| crystal | symmetry | functional | interband ε2 at 3 eV | interband ε2 at 5 eV |
|---|---|---|---|---|
| C3Er2Mo2 | C2/m | DFT-r2SCAN | 13 | 8.7 |